First-principles data

vacuum-separated ZrO2 (101) slab containing 6 cation planes and constructed from the tetragonal structure (space group P42/nmc), bare slab, Ca-doped in the central layers, 1 Zr replaced and 1 O removed per 45 Å² cell, indexed to a 3.6 × 3.6 × 5.2 Å cell
functional: r2SCAN+rVV10
remark: not checked against measurements; the doped film is only metastable
mean change on doping in the bond vectors of cation layer 1 (counted from the surface, mean of both faces): 0.22 Å
mean change on doping in the bond vectors of cation layer 2 (counted from the surface, mean of both faces): 0.29 Å
mean change on doping in the bond vectors of cation layer 3 (counted from the surface, mean of both faces): 0.26 Å

a free-standing (001) film of 6 cation layers cut from polar orthorhombic (Pca21) ZrO2, polar axis c, 1×2 cell, with 2 × (OH⁻ added on the positive face and H⁺ added on the negative face), doped with 1 N for O and 1 F for O per 53 Å² cell, dopants in the outermost cation layer at the polarization's positive face
functional: r2SCAN+rVV10
remark: not checked against measurements; includes a lasting rearrangement of the host
mean change on doping in the bond vectors of cation layer 1 (counted from the polarization's positive face): 0.07 Å
mean change on doping in the bond vectors of cation layer 2 (counted from the polarization's positive face): 0.03 Å
mean change on doping in the bond vectors of cation layer 3 (counted from the polarization's positive face): 0.01 Å
mean change on doping in the bond vectors of cation layer 4 (counted from the polarization's positive face): 0.01 Å
mean change on doping in the bond vectors of cation layer 5 (counted from the polarization's positive face): 0.00 Å
mean change on doping in the bond vectors of cation layer 6 (counted from the polarization's positive face): 0.00 Å

free-standing (-111) slab of monoclinic (P21/c) HfO2 with 6 cation layers, Ba-doped at the slab center, 1 Ba on Hf sites and 1 oxygen vacancy per 44 Å², unpassivated
functional: r2SCAN+rVV10
remark: not checked against measurements
mean change on doping in the bond vectors of cation layer 1 (counted from the surface, mean of both faces): 0.02 Å
mean change on doping in the bond vectors of cation layer 2 (counted from the surface, mean of both faces): 0.06 Å
mean change on doping in the bond vectors of cation layer 3 (counted from the surface, mean of both faces): 0.36 Å

a free-standing (10-10) film of 6 cation layers cut from wurtzite (P63mc) GaN, 2×1 cell, bare, doped with 1 In for Ga per 33 Å² cell, dopants in the middle layers
functional: r2SCAN+rVV10
remark: not checked against measurements
mean change on doping in the bond vectors of cation layer 1 (counted from the surface, mean of both faces): 0.02 Å
mean change on doping in the bond vectors of cation layer 2 (counted from the surface, mean of both faces): 0.03 Å
mean change on doping in the bond vectors of cation layer 3 (counted from the surface, mean of both faces): 0.07 Å

a free-standing (001) film of 6 cation layers cut from monoclinic (P21/c) ZrO2, 2×1 cell, bare, doped with 2 La for Zr and 1 O vacancy per 54 Å² cell, dopants in the second cation layer
functional: r2SCAN+rVV10
remark: not checked against measurements; includes a lasting rearrangement of the host
mean change on doping in the bond vectors of cation layer 1 (counted from the face near the dopants): 0.75 Å
mean change on doping in the bond vectors of cation layer 2 (counted from the face near the dopants): 0.52 Å
mean change on doping in the bond vectors of cation layer 3 (counted from the face near the dopants): 0.11 Å
mean change on doping in the bond vectors of cation layer 4 (counted from the face near the dopants): 0.04 Å
mean change on doping in the bond vectors of cation layer 5 (counted from the face near the dopants): 0.01 Å
mean change on doping in the bond vectors of cation layer 6 (counted from the face near the dopants): 0.01 Å

free-standing (-111) slab of monoclinic (P21/c) HfO2 with 6 cation layers, 2 H2O per face per 44 Å² cell, 2 Gd_Hf and 1 O vacancy, surface-layer dopants
functional: r2SCAN+rVV10
remark: not checked against measurements
mean change on doping in the bond vectors of cation layer 1 (counted from the face near the dopants): 0.39 Å
mean change on doping in the bond vectors of cation layer 2 (counted from the face near the dopants): 0.07 Å
mean change on doping in the bond vectors of cation layer 3 (counted from the face near the dopants): 0.02 Å
mean change on doping in the bond vectors of cation layer 4 (counted from the face near the dopants): 0.01 Å
mean change on doping in the bond vectors of cation layer 5 (counted from the face near the dopants): 0.00 Å
mean change on doping in the bond vectors of cation layer 6 (counted from the face near the dopants): 0.00 Å

freestanding (100)-oriented Hf0.5Zr0.5O2 thin film 6 cation layers thick, cut from the ferroelectric orthorhombic Pca2_1 phase, c the polar axis, planes alternately Hf and Zr, 1×2 in-plane supercell, bare, 1 Hf replaced by Ca and 1 missing O per 51 Å² cell, dopants in the middle layers
functional: r2SCAN+rVV10
remark: not checked against measurements; the doped film is only metastable
mean change on doping in the bond vectors of cation layer 1 (counted from the face with the higher vacuum level before doping): 0.31 Å
mean change on doping in the bond vectors of cation layer 2 (counted from the face with the higher vacuum level before doping): 0.37 Å
mean change on doping in the bond vectors of cation layer 3 (counted from the face with the higher vacuum level before doping): 0.35 Å
mean change on doping in the bond vectors of cation layer 4 (counted from the face with the higher vacuum level before doping): 0.10 Å
mean change on doping in the bond vectors of cation layer 5 (counted from the face with the higher vacuum level before doping): 0.04 Å
mean change on doping in the bond vectors of cation layer 6 (counted from the face with the higher vacuum level before doping): 0.02 Å

freestanding (001)-oriented HfO2 thin film 6 cation layers thick, cut from the ferroelectric orthorhombic Pca2_1 phase, polar c axis, 1×2 cell, 2 OH⁻ on the P+ face and 2 H⁺ on the P− face, 1 Ca_Hf + 1 V_O per 52 Å² cell, Ca in the outermost cation layer of the P+ face
functional: r2SCAN+rVV10
remark: not checked against measurements
mean change on doping in the bond vectors of cation layer 1 (counted from the polarization's positive face): 0.91 Å
mean change on doping in the bond vectors of cation layer 2 (counted from the polarization's positive face): 0.27 Å
mean change on doping in the bond vectors of cation layer 3 (counted from the polarization's positive face): 0.07 Å
mean change on doping in the bond vectors of cation layer 4 (counted from the polarization's positive face): 0.03 Å
mean change on doping in the bond vectors of cation layer 5 (counted from the polarization's positive face): 0.02 Å
mean change on doping in the bond vectors of cation layer 6 (counted from the polarization's positive face): 0.01 Å